Simulation summary

## Hg2Mg2S3Se (space group Pmm2)
GGA-PBEsol results
transverse sound velocity v_t of the polycrystalline aggregate: 1.739 km s⁻¹
Debye temperature (elastic): 200.4 K

## Ti2PtPd (space group Cmmm)
GGA-PBEsol results
transverse sound velocity v_t of the polycrystalline aggregate: 2.675 km s⁻¹
Debye temperature (elastic): 362.4 K

## Rb2CuAuO4 (space group Amm2)
GGA-PBEsol results
transverse sound velocity v_t of the polycrystalline aggregate: 1.673 km s⁻¹
Debye temperature (elastic): 203.6 K

## Y4SeS3Te2 (space group C2)
SevenNet-l3i5 (machine-learned potential) results
transverse sound velocity v_t of the polycrystalline aggregate: 2.131 km s⁻¹
Debye temperature (elastic): 225.4 K

## Mo2Ru3Ni (space group P-6m2)
GGA-PBEsol results
transverse sound velocity v_t of the polycrystalline aggregate: 3.232 km s⁻¹
Debye temperature (elastic): 451.2 K

## MgBiS2I (space group C2/m)
GGA-PBEsol results
transverse sound velocity v_t of the polycrystalline aggregate: 2.098 km s⁻¹
Debye temperature (elastic): 237.5 K

## MnCo2AuN (space group P4/mmm)
GGA-PBEsol results
transverse sound velocity v_t of the polycrystalline aggregate: 2.842 km s⁻¹
Debye temperature (elastic): 424.0 K

## CuBSSe (space group Cc)
r²SCAN results
transverse sound velocity v_t of the polycrystalline aggregate: 3.487 km s⁻¹
Debye temperature (elastic): 463.9 K

## Na2Li3InO4 (space group C2)
GGA-PBEsol results
transverse sound velocity v_t of the polycrystalline aggregate: 2.914 km s⁻¹
Debye temperature (elastic): 419.6 K

## Ga2Al2Te3SSe2 (space group P1)
MACE-MPA-0 (machine-learned potential) results
transverse sound velocity v_t of the polycrystalline aggregate: 1.956 km s⁻¹
Debye temperature (elastic): 210.0 K

## RuNiGaMg (space group Pmmm)
HSE results
transverse sound velocity v_t of the polycrystalline aggregate: 3.383 km s⁻¹
Debye temperature (elastic): 472.4 K

## Be2TeSe (space group Cmmm)
DFT-LDA results
transverse sound velocity v_t of the polycrystalline aggregate: 2.563 km s⁻¹
Debye temperature (elastic): 314.4 K

## Mg2TaN3 (space group C2/c)
GGA-PBEsol results
transverse sound velocity v_t of the polycrystalline aggregate: 3.445 km s⁻¹
Debye temperature (elastic): 497.2 K

## Sr3Co2O6 (space group I4/mmm)
GGA-PBEsol results
transverse sound velocity v_t of the polycrystalline aggregate: 3.491 km s⁻¹
Debye temperature (elastic): 495.4 K

## RuRhPt4Al6 (space group I4/mmm)
GGA-PBEsol results
transverse sound velocity v_t of the polycrystalline aggregate: 2.524 km s⁻¹
Debye temperature (elastic): 350.1 K

## CrMo2Ir6Zn3 (space group Cmmm)
MACE-MPA-0 (machine-learned potential) results
transverse sound velocity v_t of the polycrystalline aggregate: 2.757 km s⁻¹
Debye temperature (elastic): 378.1 K

## MgZnCd2Te2Se2 (space group Cm)
MACE-MPA-0 (machine-learned potential) results
transverse sound velocity v_t of the polycrystalline aggregate: 1.780 km s⁻¹
Debye temperature (elastic): 189.3 K

## Ba6Sr2MgCa3 (space group Imm2)
PET-OMAD-S (machine-learned potential) results
transverse sound velocity v_t of the polycrystalline aggregate: 1.229 km s⁻¹
Debye temperature (elastic): 112.2 K

## Ca2PbWO6 (space group C2/m)
HSEsol results
transverse sound velocity v_t of the polycrystalline aggregate: 2.368 km s⁻¹
Debye temperature (elastic): 330.0 K

## Cu2HgSnSeS2Te (space group Cm)
PET-MAD-S 1.6 (machine-learned potential) results
transverse sound velocity v_t of the polycrystalline aggregate: 1.765 km s⁻¹
Debye temperature (elastic): 204.2 K

## Ge3Si7 (space group R3m)
GGA-PBEsol results
transverse sound velocity v_t of the polycrystalline aggregate: 4.211 km s⁻¹
Debye temperature (elastic): 504.8 K

## Cu2TlAlSe3S (space group P1)
SevenNet-l3i5 (machine-learned potential) results
transverse sound velocity v_t of the polycrystalline aggregate: 1.815 km s⁻¹
Debye temperature (elastic): 213.0 K

## Li3AgSr4As4 (space group I-42m)
GGA-PBEsol results
transverse sound velocity v_t of the polycrystalline aggregate: 2.580 km s⁻¹
Debye temperature (elastic): 299.1 K

## In4Al2AsPSb4 (space group C2)
SG4 results
transverse sound velocity v_t of the polycrystalline aggregate: 2.135 km s⁻¹
Debye temperature (elastic): 229.3 K

## Hf2ZrRh6Ga3 (space group Immm)
PET-MAD-S 1.6 (machine-learned potential) results
transverse sound velocity v_t of the polycrystalline aggregate: 2.371 km s⁻¹
Debye temperature (elastic): 318.2 K

## MnReAl10 (space group Imm2)
HSE results
transverse sound velocity v_t of the polycrystalline aggregate: 3.955 km s⁻¹
Debye temperature (elastic): 538.0 K

## Li2Ga2SSe3 (space group C2)
r²SCAN results
transverse sound velocity v_t of the polycrystalline aggregate: 2.304 km s⁻¹
Debye temperature (elastic): 271.2 K

## ScMnFe2Co2 (space group Imm2)
MACE-MPA-0 (machine-learned potential) results
transverse sound velocity v_t of the polycrystalline aggregate: 2.893 km s⁻¹
Debye temperature (elastic): 405.3 K

## Pt3Ni2Ag (space group P4/mmm)
GGA-PBEsol results
transverse sound velocity v_t of the polycrystalline aggregate: 2.224 km s⁻¹
Debye temperature (elastic): 309.9 K

## Ba2MgSb2 (space group Cmc21)
GGA-PBEsol results
transverse sound velocity v_t of the polycrystalline aggregate: 1.915 km s⁻¹
Debye temperature (elastic): 190.1 K

## In5GaP6 (space group P-4m2)
GGA-PBEsol results
transverse sound velocity v_t of the polycrystalline aggregate: 2.712 km s⁻¹
Debye temperature (elastic): 310.1 K

## Ba2SrCaSe4 (space group P2/m)
GGA-PBEsol results
transverse sound velocity v_t of the polycrystalline aggregate: 2.327 km s⁻¹
Debye temperature (elastic): 244.5 K